Compound  Symmetry  Case  Method  Remark  Thin-film resistivity at 295 K and 5 nm thickness [μΩ cm]  Thin-film resistivity at 295 K and 10 nm thickness [μΩ cm]  Thin-film resistivity at 295 K and 20 nm thickness [μΩ cm]
intermetallic PtCd  P4/mmm  J ∥ [010] on (101), single crystal, Fuchs-Sondheimer-type diffuse surfaces with p = 0  r2SCAN + a Boltzmann size-effect model  not checked against measurements; its bulk resistivity comes from a calculation that missed its lab check  15.6  10.8  7.90